Task: estimate the r2SCAN meta-GGA result for cubic GaSb.
Answer: V/N 28.8 Å^3/atom